Formula & System & Method & Remark & Result \\
\hline
hydroxylated alpha-phase Al$_2$O$_3$ (0001) with 15.3 × 10¹⁴ bridging OH groups per cm² & Ti atom (bonded to 4 O, and to O of the surface) of intact adsorbed Ti(OMe)4, coverage 0.73 per nm² & r2SCAN+rVV10 & - & shortest Ti–O bond length 1.83 Å; largest bond length d(Ti–O) 1.87 Å; bond length between adsorbate Ti and surface O 2.24 Å; z coordinate relative to the highest non-hydrogen atom of the slab without adsorbate 2.4 Å \\
fluorinated rutile TiO$_2$(110) with terminal and bridging F coverages of 5.2 and 5.2 nm⁻² & surface Ti atom (bonded to 4 O and 2 F, and to O of the adsorbate; 1.5 Å below the adsorbate-free surface's top heavy atom) beside intact adsorbed MeOH, coverage 0.87 per nm² & r2SCAN+rVV10 & one of several forms of this termination; the surface is metastable, as it has a lower form & shortest Ti–O bond length 1.79 Å; largest bond length d(Ti–O) 2.10 Å; Ti–F bond length 1.96 Å; bond length between surface Ti and adsorbate O 2.18 Å \\